Computed values

Crystal	Space group	System	Theory	Lattice constant a [Å]	Lattice constant c [Å]	Density [g/cm³]	Mean distance to the nearest neighbour [Å]	Shortest distance from S to its first shell of neighbours [Å]	Longest distance from S to its first shell of neighbours [Å]
ordered Cd0.25Hg0.25Zn0.5S	I-42m	under uniaxial strain of +2% in the [001] direction	hybrid DFT (HSE06)	5.587	11.68	5.210	2.415	2.371	2.555